DFT results

Formula	System	Method	Remark	In 1s binding energy shift in the initial-state approximation, relative to the In mean in the pristine film [eV]	In 1s binding energy shift in the initial-state approximation, relative to the same atom without the defect [eV]
amorphous InGaZnO4 (cooled at 3 K/ps)	In atom (bonded to 6 O; 3.52 Å from the defect) at an O vacancy holding two H (charge +2; as one H on metal and a hydroxyl; the missing O was bonded to 2 In and 1 Ga; nearest metals Ga at 1.9 Å, In at 2.0 Å, In at 2.3 Å, Ga at 3.3 Å and Zn at 3.6 Å)	r²SCAN	not checked against measurements; a learned potential made the glass; without the cell's charged background, about 0.2 eV higher per unit of positive charge; with the core hole its sign may differ	-0.34	0.10